Ir(cyclo[C(CH2)CHCHCHCH]) adsorbed on Ir(211) | optB88-vdW//rev-vdW-DF2 (remark: the same calculation in rev-vdW-DF2 missed its lab check) | formation energy (against Ir(s), CH4(g) and H2(g)): 4.02 eV
SiOC(CH3)(CHC(CH3)(O))* on Mo(111) | RPBE//rev-vdW-DF2 (remark: the same calculation in rev-vdW-DF2 missed its lab check) | formation energy (against CH4(g), H2O(g), SiH4(g) and H2(g)): 3.81 eV